## orthorhombic MnScCa2O5 (space group #46)
PBE+U results
lattice constant a: 15.14 Å
lattice constant b: 5.728 Å
lattice constant c: 5.669 Å

## L10 GaMn (space group #123)
LAK results
density of states within about 0.2 eV of the Fermi level: 0.508 states/eV per atom
mean Fermi velocity: 5.284 10⁵ m/s
spin polarisation near the Fermi level: -14.58 %
largest spin moment on one atom: 3.007 μB